Pt6SnSb in Fm-3m was studied in PBEsol, where its volume equals 16.2 Å³ per atom.
SnGe3C2 in Cm was studied in HSE12s, where its volume equals 16.2 Å³ per atom.